Calculated properties

r²SCAN ΔSCF on r²SCAN+rVV10 geometries run on Mo(110) with one threefold-site O atom per two top-layer Mo atoms (2×1 periodicity), surface Mo atom (bonded to O and 10 Mo, and to Cl of the adsorbate; 1.1 Å below the adsorbate-free surface's top heavy atom; one of 4 alike) beside reacted Cl2 (split into 2 × Cl (on Mo)), coverage 0.89 per nm² (remark: other products may be lower) finished: Mo 3d5/2 BE (vs. EF, one-point calibration to experiment) = 228.08 eV, Mo 3d5/2 relative binding energy (substrate line set to zero) = 0.18 eV, ΔBE_initial(Mo 3d5/2) vs. substrate peak = 0.31 eV, final-state contribution to the Mo 3d5/2 core-level shift relative to the substrate peak = -0.13 eV